Calculated properties

formula, symmetry, case, theory, remark, result
hexagonal InGa3Te4, P6_3mc, -, DFT (LDA), -, theoretical max. energy gap near E_F 0.206 eV; theoretical highest occupied to lowest unoccupied eigenvalue gap 0.206 eV
rhombohedral KPrTe2, R-3m, -, DFT (PBEsol), -, mean magnitude of the group velocity on the Fermi surface 0.456 10⁵ m/s; spin polarization near the Fermi level 100 %; largest local spin magnetic moment μ_spin 2.082 μ_B
wadsleyite (Mg2SiO4), Imma, "Bi_Mg (site 1 of 3), 1-in-8 replacement", DFT (LDA), -, total spin magnetic moment of the cell 1.001 μ_B; largest local spin magnetic moment μ_spin 0.452 μ_B
In3GaP2Sb2, R3m, "(11-20) surface, 4.3 Å film", hybrid DFT (HSE06), -, E_vac − E_VBM 5.5 eV
Sc3AuAl2, -, "(110) film, about 10 Å thick, with In for the outermost Al", HISS+SOC, -, theoretical bandgap 0.0 eV
TiCo2Al3, P4/mmm, "(110) surface, 4.0 Å film", DFT (r2SCAN), -, density of states within about 0.2 eV of the Fermi energy 0.591 states/eV per atom; largest local spin magnetic moment μ_spin 1.307 μ_B
rhombohedral Hf2ZrNbN4(11-20) slab, R-3m, 7.9 Å slab, DFT (PBEsol), -, density of states within about 0.2 eV of the Fermi energy 0.492 states/eV per atom
In2BiSbTe4, P2/m, "Se substituting for Te (next to 2 Bi, 3 In and 1 Sb), 1 in 16", r²SCANh, doubtful, theoretical highest occupied to lowest unoccupied eigenvalue gap 0.198 eV
Cu2InFeSe4, I-42m, "Cd substituting for Cu, 1 in 8", DFT (r2SCAN), -, density of states within about 0.4 eV of the Fermi energy 0.344 states/eV per atom; spin polarization near the Fermi level -20.13 %; total spin magnetic moment of the cell 17.53 μ_B; largest local spin magnetic moment μ_spin 3.548 μ_B
triclinic MgV4O10, P-1, "Mo_V (4-fold site), 1-in-8 replacement", hybrid DFT (HSE06), doubtful: the result may owe much to the strain of another method's geometry, theoretical max. energy gap near E_F 1.144 eV; theoretical highest occupied to lowest unoccupied eigenvalue gap 1.144 eV
monoclinic LaScNiS3, P2_1/m, "neutral V_S (6-fold site), 24-site supercell, all Δμ = 0 relative to the elemental phases", DFT (PBEsol), -, E_f 4.2 eV
IrPt3, Pm-3m, "(111) surface, 13.5 Å film", hybrid DFT (HSE06), doubtful, density of states within about 0.2 eV of the Fermi energy 1.129 states/eV per atom
Ca2NCl, P63/mmc, "(11-20) surface, 7.2 Å film", r²SCAN+D3(BJ), doubtful: the result may owe much to the strain of another method's geometry, conduction band minimum below the vacuum level 1.5 eV
Y3InO, Pm-3m, "Cd substituting for In, 1 in 8", N12, -, density of states within about 0.4 eV of the Fermi energy 0.555 states/eV per atom
trigonal Pb3SSeTe, P3m1, "Bi_Se (site 2 of 2), 1-in-6 replacement", DFT (LDA), doubtful: it includes the strain energy of another functional's geometry, ΔE_sub 1.9 eV
rhombohedral Ba2AuP, R-3m, -, DFT (PBEsol), without LO-TO splitting, highest Γ-point phonon frequency 192 cm^-1
MnAl2Ge, -, "(001)-oriented film, ~8 Å thick, indexed on the ordered crystal's axes, outermost Al replaced by Tl", hybrid DFT (HSE06), doubtful, E_vac − E_F 3.5 eV
In3Se4, R-3m, "sheet, 1 layer", r²SCAN+D3(BJ)-ATM+SOC, doubtful, E_vac − E_F 5.1 eV
orthorhombic KNaPdSe2(110) slab, Cmc2_1, 7.1 Å slab, DFT (PBEsol), -, theoretical bandgap 0.5 eV
hexagonal ScOsGe, P-62m, "As_Ge (next to 6 Os and 3 Sc), 1-in-9 replacement", AM05, doubtful: it includes the strain energy of another functional's geometry, ΔE_sub 0.2 eV
tetragonal Sc4RuAg, P4/mmm, "neutral V_Ag, 24-atom supercell", r²SCAN+SOC, -, density of states within about 0.4 eV of the Fermi energy 1.080 states/eV per atom
tetragonal Mn2FeGa, P4/mmm, -, DFT (PBEsol), -, density of states within about 0.4 eV of the Fermi energy 0.887 states/eV per atom; spin polarization near the Fermi level 13.60 %; largest local spin magnetic moment μ_spin 1.915 μ_B
Ta5Ni8, R-3m, "(10-11) surface, 4.1 Å film", MACE-MPA-0 (machine-learned potential), -, surface energy σ 2.3 J/m2
hexagonal Pt5In, P-62m, "Ag_Pt (next to 2 In and 10 Pt), 1-in-30 replacement", SevenNet-0 (machine-learned potential), -, ΔE_sub 0.3 eV
Rh4SiP, R-3m, "Se substituting for P, 1 in 4", DFT (r2SCAN), -, density of states within about 0.4 eV of the Fermi energy 0.463 states/eV per atom
orthorhombic Nb5Ru6Pd(010) slab, Immm, 10.1 Å slab, hybrid DFT (HSE06), doubtful: it includes the strain energy of another functional's geometry, surface energy σ 2.4 J/m2
LaScSe2, R-3m, "(11-20) surface, 7.9 Å film", hybrid DFT (HSE06), -, theoretical bandgap 0.0 eV
trigonal InAlBP3, P3m1, "S_P (next to 1 B), 1-in-27 replacement", DFT (r2SCAN), -, ΔE_sub 0.2 eV
orthorhombic TiNiCuAl, Imm2, -, DFT (r2SCAN), -, average volume per atom 13 Å^3/atom
tetragonal Zr2Pd2Cu2GaAl, P-4m2, "neutral Pd_Al, 32-site supercell, all Δμ = 0 relative to the elemental phases", hybrid DFT (HSE06), doubtful: it includes the strain energy of another functional's geometry, E_f 0.9 eV
orthorhombic ScGa2AlN4, Cmmm, "neutral V_Al, 32-site supercell, all Δμ = 0 relative to the elemental phases", SevenNet-0+D3(BJ) (machine-learned potential), -, E_f 8.4 eV
La4RuSn, C2/c, "Ca substituting for La (next to 8 La, 2 Ru and 2 Sn), 1 in 16", DFT (r2SCAN), "doubtful: the cells may differ in a second way, such as a distortion that only some of them made, so their differences needn't come from the stated change", unit-cell parameter a 9.092 Å; unit-cell parameter b 14.48 Å; c 6.395 Å; per-atom volume change ΔV/V_0 -0.044 %